Computed values

r²SCAN+rVV10 gives a regular Si-O bond near the interface of amorphous HfO2 on amorphous SiO2 (1.3 Å into the amorphous SiO2 from interface 1, total charge 0, reaction: among the atoms of Si-O + HCl, a step that breaks Cl-H and forms O-H and Si-Cl) (remark: one path at one site in one model; a more direct path may be much lower; more than one step, with one saddle converged; not checked against measurements) an energy of the transition state relative to the neutral site alone and HCl in the gas of 2.82 eV.